Relaxed structures from a DFT study of CO adsorbed on Si-terminated MnP-type RhSi(011) (axes b < a < c) precovered with 6.3 Cl per nm²

They can include metastable forms and reference structures, such as a clean host or a free molecule. Learned potentials proposed many of the starting structures, and made any amorphous part.

A slab (CCl10ORh48Si48), relaxed in rev-vdW-DF2 with the first 48 atoms held:
108
Lattice="13.2151 0 0 -5.5688 11.9845 0 0 0 22.5" pbc="T T F"
Si 12.645 1.027 6
Si 5.431 1.414 6
Si 7.949 4.023 6
Si 0.735 4.41 6
Si 3.253 7.019 6
Si 9.255 7.406 6
Si -1.443 10.016 6
Si 4.559 10.403 6
Rh 10.353 0.718 6.726
Rh 1.421 2.201 6.726
Rh 5.657 3.714 6.726
Rh 9.94 5.197 6.726
Rh 0.961 6.71 6.726
Rh 5.244 8.194 6.726
Rh -3.735 9.707 6.726
Rh 0.548 11.19 6.726
Rh 3.475 0.243 6.992
Rh 7.711 1.756 6.992
Rh -1.221 3.239 6.992
Rh 3.015 4.752 6.992
Rh 7.298 6.235 6.992
Rh -1.681 7.748 6.992
Rh 2.602 9.231 6.992
Rh 6.838 10.744 6.992
Si 3.701 2.543 7.718
Si 9.702 2.93 7.718
Si -0.995 5.539 7.718
Si 5.006 5.926 7.718
Si 7.524 8.535 7.718
Si 0.31 8.922 7.718
Si 2.828 11.531 7.718
Si -4.386 11.918 7.718
Si 0.161 2.173 8.795
Si 6.162 2.559 8.795
Si 8.68 5.169 8.795
Si 1.466 5.556 8.795
Si 3.984 8.165 8.795
Si -3.23 8.552 8.795
Si -0.712 11.161 8.795
Si 5.289 11.548 8.795
Rh 6.848 0.35 9.521
Rh 11.084 1.863 9.521
Rh 2.152 3.346 9.521
Rh 6.388 4.859 9.521
Rh -2.544 6.343 9.521
Rh 1.692 7.856 9.521
Rh 5.975 9.339 9.521
Rh -3.004 10.852 9.521
Rh -0.46 4.392 9.711
Rh 3.741 5.929 9.709
Rh 3.358 10.385 9.706
Rh 7.563 11.926 9.704
Rh 4.228 1.405 9.782
Rh 8.442 2.927 9.804
Rh 8.051 7.381 9.767
Rh -0.948 8.942 9.754
Si 9.121 0.71 10.484
Si 1.936 1.075 10.508
Si 4.417 3.724 10.458
Si 10.465 4.091 10.485
Si -0.293 6.72 10.495
Si 5.764 7.076 10.503
Si 8.229 9.716 10.47
Si 1.066 10.074 10.469
Si 5.649 0.419 11.6
Si 6.949 3.834 11.609
Si 11.648 0.842 11.701
Si 0.939 3.422 11.694
Si 9.52 6.459 11.677
Si 2.265 6.79 11.694
Si 4.756 9.445 11.694
Si -2.443 9.777 11.674
Rh 2.435 9.153 12.149
Rh -1.394 3.197 12.194
Rh 3.026 4.544 12.159
Rh 6.804 10.591 12.154
Rh 3.36 0.145 12.316
Rh 7.179 6.143 12.319
Rh -1.662 7.577 12.26
Rh 0.693 1.14 12.442
Rh 7.582 1.592 12.439
Rh 0.32 5.611 12.424
Rh 4.519 7.144 12.425
Rh 8.81 8.645 12.444
Rh 4.1 11.651 12.445
Rh 5.044 2.655 12.541
Rh 9.188 4.15 12.49
Rh -0.167 10.144 12.502
Si 9.951 1.972 13.296
Si 2.674 2.351 13.277
Si 5.088 4.989 13.324
Si -1.93 5.325 13.292
Si 0.551 7.935 13.286
Si 6.498 8.367 13.252
Si -4.301 10.933 13.296
Si 1.906 11.195 13.328
C 6.618 2.082 14.063
Cl 8.033 5.166 14.402
Cl -1.289 11.209 14.411
O 6.462 2.187 15.207
Cl 10.31 1.782 15.326
Cl 2.373 2.515 15.318
Cl 0.952 7.703 15.303
Cl 6.215 8.538 15.294
Cl 4.867 5.157 15.375
Cl -1.915 5.417 15.359
Cl -4.414 10.974 15.361
Cl 2.095 11.137 15.386

A slab (CCl10ORh48Si48), relaxed in rev-vdW-DF2 with the first 48 atoms held:
108
Lattice="13.2151 0 0 -5.5688 11.9845 0 0 0 22.5" pbc="T T F"
Si 12.645 1.027 6
Si 5.431 1.414 6
Si 7.949 4.023 6
Si 0.735 4.41 6
Si 3.253 7.019 6
Si 9.255 7.406 6
Si -1.443 10.016 6
Si 4.559 10.403 6
Rh 10.353 0.718 6.726
Rh 1.421 2.201 6.726
Rh 5.657 3.714 6.726
Rh 9.94 5.197 6.726
Rh 0.961 6.71 6.726
Rh 5.244 8.194 6.726
Rh -3.735 9.707 6.726
Rh 0.548 11.19 6.726
Rh 3.475 0.243 6.992
Rh 7.711 1.756 6.992
Rh -1.221 3.239 6.992
Rh 3.015 4.752 6.992
Rh 7.298 6.235 6.992
Rh -1.681 7.748 6.992
Rh 2.602 9.231 6.992
Rh 6.838 10.744 6.992
Si 3.701 2.543 7.718
Si 9.702 2.93 7.718
Si -0.995 5.539 7.718
Si 5.006 5.926 7.718
Si 7.524 8.535 7.718
Si 0.31 8.922 7.718
Si 2.828 11.531 7.718
Si -4.386 11.918 7.718
Si 0.161 2.173 8.795
Si 6.162 2.559 8.795
Si 8.68 5.169 8.795
Si 1.466 5.556 8.795
Si 3.984 8.165 8.795
Si -3.23 8.552 8.795
Si -0.712 11.161 8.795
Si 5.289 11.548 8.795
Rh 6.848 0.35 9.521
Rh 11.084 1.863 9.521
Rh 2.152 3.346 9.521
Rh 6.388 4.859 9.521
Rh -2.544 6.343 9.521
Rh 1.692 7.856 9.521
Rh 5.975 9.339 9.521
Rh -3.004 10.852 9.521
Rh 4.239 1.398 9.706
Rh 8.439 2.934 9.719
Rh 8.057 7.385 9.702
Rh -0.952 8.925 9.706
Rh -0.447 4.408 9.75
Rh 3.746 5.929 9.797
Rh 3.352 10.39 9.781
Rh 7.558 11.905 9.768
Si 9.132 0.728 10.475
Si 1.948 1.073 10.47
Si 4.414 3.709 10.519
Si 10.48 4.067 10.499
Si -0.273 6.712 10.474
Si 5.772 7.076 10.469
Si 8.254 9.7 10.467
Si 1.069 10.063 10.51
Si 2.25 6.815 11.622
Si 4.767 9.412 11.597
Si 5.673 0.447 11.695
Si 11.674 0.9 11.668
Si 0.94 3.408 11.67
Si 6.966 3.788 11.704
Si 9.463 6.423 11.693
Si -2.415 9.8 11.685
Rh -1.696 7.574 12.145
Rh 3.337 0.16 12.16
Rh 7.765 1.561 12.198
Rh 7.128 6.154 12.154
Rh -1.374 3.209 12.274
Rh 2.948 4.587 12.335
Rh 2.487 9.133 12.341
Rh 0.728 1.142 12.449
Rh 9.215 4.157 12.427
Rh 8.808 8.629 12.417
Rh -0.158 10.143 12.441
Rh 6.737 10.586 12.383
Rh 5.001 2.617 12.452
Rh 0.314 5.651 12.524
Rh 4.521 7.151 12.494
Rh 4.188 11.619 12.543
Si 9.913 2.01 13.314
Si 2.762 2.216 13.3
Si 5.257 4.944 13.282
Si -2.001 5.363 13.292
Si 0.383 7.974 13.32
Si 6.613 8.203 13.308
Si -4.118 10.918 13.255
Si 1.83 11.352 13.287
C 5.779 11.069 14.019
Cl 1.692 4.964 14.424
Cl 3.399 8.185 14.419
O 5.668 11.169 15.17
Cl 5.568 4.719 15.316
Cl -2.388 5.629 15.308
Cl -3.82 10.714 15.293
Cl 1.552 11.572 15.326
Cl 2.906 2.087 15.362
Cl 9.995 2.079 15.38
Cl 0.203 8.143 15.372
Cl 6.773 8.146 15.367

A slab (CCl10ORh48Si48), relaxed in rev-vdW-DF2 with the first 48 atoms held:
108
Lattice="13.2151 0 0 -5.5688 11.9845 0 0 0 22.5" pbc="T T F"
Si 12.645 1.027 6
Si 5.431 1.414 6
Si 7.949 4.023 6
Si 0.735 4.41 6
Si 3.253 7.019 6
Si 9.255 7.406 6
Si -1.443 10.016 6
Si 4.559 10.403 6
Rh 10.353 0.718 6.726
Rh 1.421 2.201 6.726
Rh 5.657 3.714 6.726
Rh 9.94 5.197 6.726
Rh 0.961 6.71 6.726
Rh 5.244 8.194 6.726
Rh -3.735 9.707 6.726
Rh 0.548 11.19 6.726
Rh 3.475 0.243 6.992
Rh 7.711 1.756 6.992
Rh -1.221 3.239 6.992
Rh 3.015 4.752 6.992
Rh 7.298 6.235 6.992
Rh -1.681 7.748 6.992
Rh 2.602 9.231 6.992
Rh 6.838 10.744 6.992
Si 3.701 2.543 7.718
Si 9.702 2.93 7.718
Si -0.995 5.539 7.718
Si 5.006 5.926 7.718
Si 7.524 8.535 7.718
Si 0.31 8.922 7.718
Si 2.828 11.531 7.718
Si -4.386 11.918 7.718
Si 0.161 2.173 8.795
Si 6.162 2.559 8.795
Si 8.68 5.169 8.795
Si 1.466 5.556 8.795
Si 3.984 8.165 8.795
Si -3.23 8.552 8.795
Si -0.712 11.161 8.795
Si 5.289 11.548 8.795
Rh 6.848 0.35 9.521
Rh 11.084 1.863 9.521
Rh 2.152 3.346 9.521
Rh 6.388 4.859 9.521
Rh -2.544 6.343 9.521
Rh 1.692 7.856 9.521
Rh 5.975 9.339 9.521
Rh -3.004 10.852 9.521
Rh 4.234 1.392 9.702
Rh 8.44 2.932 9.706
Rh 8.062 7.391 9.706
Rh -0.953 8.927 9.719
Rh 3.376 10.4 9.75
Rh -0.471 4.398 9.781
Rh 3.735 5.913 9.767
Rh 7.569 11.921 9.797
Si 9.119 0.719 10.474
Si 1.949 1.083 10.469
Si 4.431 3.707 10.467
Si 10.461 4.07 10.51
Si -0.26 6.721 10.474
Si 5.771 7.066 10.47
Si 8.237 9.701 10.519
Si 1.088 10.06 10.499
Si 11.642 0.823 11.622
Si 0.944 3.419 11.597
Si 5.64 0.431 11.693
Si 6.977 3.807 11.685
Si 9.496 6.439 11.695
Si 2.282 6.892 11.668
Si 4.763 9.4 11.67
Si -2.426 9.78 11.704
Rh 7.696 1.582 12.145
Rh 3.305 0.162 12.154
Rh 7.16 6.152 12.16
Rh -1.626 7.553 12.197
Rh -1.336 3.141 12.341
Rh 2.448 9.201 12.273
Rh 6.771 10.579 12.335
Rh 4.984 2.637 12.416
Rh 9.234 4.151 12.441
Rh 2.913 4.594 12.382
Rh 4.55 7.134 12.448
Rh -0.177 10.149 12.426
Rh 0.697 1.159 12.494
Rh 0.365 5.626 12.544
Rh 8.824 8.61 12.452
Rh 4.137 11.643 12.525
Si 9.775 1.982 13.32
Si 2.789 2.211 13.308
Si 5.273 4.926 13.255
Si -1.994 5.359 13.287
Si 0.521 8.003 13.314
Si 6.585 8.208 13.3
Si -4.135 10.936 13.283
Si 1.822 11.355 13.291
C 1.948 5.08 14.016
Cl -0.426 2.192 14.419
Cl 5.515 10.957 14.424
O 1.84 5.179 15.167
Cl 5.57 4.723 15.293
Cl -2.273 5.579 15.326
Cl -3.824 10.712 15.316
Cl 1.432 11.622 15.307
Cl 9.594 2.149 15.373
Cl 2.948 2.156 15.367
Cl 0.601 8.073 15.381
Cl 6.728 8.079 15.362

A slab (CCl10ORh48Si48), relaxed in rev-vdW-DF2 with the first 48 atoms held:
108
Lattice="13.2151 0 0 -5.5688 11.9845 0 0 0 22.5" pbc="T T F"
Si 12.645 1.027 6
Si 5.431 1.414 6
Si 7.949 4.023 6
Si 0.735 4.41 6
Si 3.253 7.019 6
Si 9.255 7.406 6
Si -1.443 10.016 6
Si 4.559 10.403 6
Rh 10.353 0.718 6.726
Rh 1.421 2.201 6.726
Rh 5.657 3.714 6.726
Rh 9.94 5.197 6.726
Rh 0.961 6.71 6.726
Rh 5.244 8.194 6.726
Rh -3.735 9.707 6.726
Rh 0.548 11.19 6.726
Rh 3.475 0.243 6.992
Rh 7.711 1.756 6.992
Rh -1.221 3.239 6.992
Rh 3.015 4.752 6.992
Rh 7.298 6.235 6.992
Rh -1.681 7.748 6.992
Rh 2.602 9.231 6.992
Rh 6.838 10.744 6.992
Si 3.701 2.543 7.718
Si 9.702 2.93 7.718
Si -0.995 5.539 7.718
Si 5.006 5.926 7.718
Si 7.524 8.535 7.718
Si 0.31 8.922 7.718
Si 2.828 11.531 7.718
Si -4.386 11.918 7.718
Si 0.161 2.173 8.795
Si 6.162 2.559 8.795
Si 8.68 5.169 8.795
Si 1.466 5.556 8.795
Si 3.984 8.165 8.795
Si -3.23 8.552 8.795
Si -0.712 11.161 8.795
Si 5.289 11.548 8.795
Rh 6.848 0.35 9.521
Rh 11.084 1.863 9.521
Rh 2.152 3.346 9.521
Rh 6.388 4.859 9.521
Rh -2.544 6.343 9.521
Rh 1.692 7.856 9.521
Rh 5.975 9.339 9.521
Rh -3.004 10.852 9.521
Rh -0.457 4.393 9.712
Rh 3.74 5.93 9.713
Rh -0.953 8.937 9.75
Rh 3.352 10.38 9.701
Rh 7.563 11.92 9.706
Rh 4.224 1.402 9.784
Rh 8.43 2.916 9.768
Rh 8.062 7.391 9.757
Si 9.121 0.712 10.47
Si 1.934 1.07 10.509
Si 4.424 3.724 10.46
Si 10.47 4.073 10.475
Si -0.291 6.718 10.502
Si 5.767 7.077 10.503
Si 8.242 9.71 10.503
Si 1.056 10.071 10.463
Si 5.627 0.403 11.597
Si 4.733 9.445 11.639
Si 11.656 0.839 11.694
Si 0.956 3.426 11.706
Si 6.966 3.875 11.652
Si 9.503 6.435 11.65
Si 2.262 6.779 11.703
Si -2.498 9.742 11.672
Rh 2.418 9.146 12.142
Rh -1.379 3.185 12.2
Rh 3.053 4.548 12.181
Rh 6.792 10.594 12.157
Rh 3.338 0.114 12.313
Rh 7.159 6.156 12.308
Rh -1.677 7.565 12.256
Rh 0.702 1.136 12.447
Rh 7.589 1.593 12.386
Rh 9.222 4.145 12.428
Rh 0.312 5.605 12.439
Rh 4.525 7.167 12.432
Rh 4.092 11.64 12.427
Rh 5.048 2.626 12.528
Rh 8.765 8.626 12.514
Rh -0.19 10.133 12.49
Si 9.948 1.953 13.26
Si 2.695 2.341 13.279
Si 5.167 4.997 13.302
Si -1.969 5.318 13.28
Si 0.538 7.929 13.288
Si 6.375 8.477 13.349
Si -4.325 10.925 13.333
Si 1.894 11.188 13.308
C 6.631 2.09 14.018
Cl -1.336 11.15 14.41
Cl 8.103 6.983 14.462
O 6.525 2.204 15.168
Cl 5.63 8.998 15.225
Cl 10.241 1.799 15.305
Cl 2.438 2.532 15.324
Cl -2.121 5.41 15.346
Cl 0.899 7.697 15.314
Cl 5.218 5.101 15.368
Cl -4.496 11.036 15.394
Cl 2.051 11.148 15.368

A slab (Cl10Rh48Si48), relaxed in rev-vdW-DF2 with the first 48 atoms held:
106
Lattice="13.2151 0 0 -5.5688 11.9845 0 0 0 22.5" pbc="T T F"
Si 12.645 1.027 6
Si 5.431 1.414 6
Si 7.949 4.023 6
Si 0.735 4.41 6
Si 3.253 7.019 6
Si 9.255 7.406 6
Si -1.443 10.016 6
Si 4.559 10.403 6
Rh 10.353 0.718 6.726
Rh 1.421 2.201 6.726
Rh 5.657 3.714 6.726
Rh 9.94 5.197 6.726
Rh 0.961 6.71 6.726
Rh 5.244 8.194 6.726
Rh -3.735 9.707 6.726
Rh 0.548 11.19 6.726
Rh 3.475 0.243 6.992
Rh 7.711 1.756 6.992
Rh -1.221 3.239 6.992
Rh 3.015 4.752 6.992
Rh 7.298 6.235 6.992
Rh -1.681 7.748 6.992
Rh 2.602 9.231 6.992
Rh 6.838 10.744 6.992
Si 3.701 2.543 7.718
Si 9.702 2.93 7.718
Si -0.995 5.539 7.718
Si 5.006 5.926 7.718
Si 7.524 8.535 7.718
Si 0.31 8.922 7.718
Si 2.828 11.531 7.718
Si -4.386 11.918 7.718
Si 0.161 2.173 8.795
Si 6.162 2.559 8.795
Si 8.68 5.169 8.795
Si 1.466 5.556 8.795
Si 3.984 8.165 8.795
Si -3.23 8.552 8.795
Si -0.712 11.161 8.795
Si 5.289 11.548 8.795
Rh 6.848 0.35 9.521
Rh 11.084 1.863 9.521
Rh 2.152 3.346 9.521
Rh 6.388 4.859 9.521
Rh -2.544 6.343 9.521
Rh 1.692 7.856 9.521
Rh 5.975 9.339 9.521
Rh -3.004 10.852 9.521
Rh -0.458 4.397 9.713
Rh 3.74 5.935 9.705
Rh 3.364 10.388 9.713
Rh 7.562 11.927 9.704
Rh 4.23 1.391 9.76
Rh 8.447 2.953 9.752
Rh 8.053 7.383 9.759
Rh -0.946 8.945 9.752
Si 9.096 0.732 10.496
Si 1.942 1.077 10.499
Si 4.408 3.722 10.47
Si 10.462 4.091 10.483
Si -0.296 6.724 10.493
Si 5.766 7.07 10.499
Si 8.231 9.713 10.469
Si 1.071 10.083 10.482
Si 5.705 0.472 11.671
Si 11.652 0.84 11.7
Si 0.942 3.438 11.697
Si 6.954 3.797 11.671
Si 9.528 6.465 11.67
Si 2.261 6.834 11.701
Si 4.764 9.432 11.7
Si -2.438 9.786 11.67
Rh -1.387 3.198 12.187
Rh 2.997 4.592 12.16
Rh 2.436 9.19 12.187
Rh 6.82 10.585 12.159
Rh 3.361 0.147 12.292
Rh 7.732 1.6 12.266
Rh 7.187 6.142 12.292
Rh -1.659 7.59 12.264
Rh 0.698 1.147 12.428
Rh 4.999 2.658 12.447
Rh 0.319 5.634 12.426
Rh 4.522 7.14 12.428
Rh 8.822 8.65 12.445
Rh 4.139 11.629 12.431
Rh 9.216 4.171 12.499
Rh -0.176 10.161 12.496
Si 2.689 2.358 13.247
Si 6.512 8.353 13.248
Si 9.94 1.977 13.292
Si 5.096 4.954 13.297
Si -1.923 5.33 13.295
Si 0.548 7.968 13.292
Si -4.294 10.947 13.295
Si 1.896 11.323 13.294
Cl 8.046 5.199 14.396
Cl -1.353 11.18 14.393
Cl 10.363 1.782 15.31
Cl 2.41 2.511 15.291
Cl 0.964 7.777 15.311
Cl 6.239 8.498 15.293
Cl 4.928 5.028 15.359
Cl -1.883 5.434 15.361
Cl -4.47 11.027 15.356
Cl 1.931 11.444 15.36
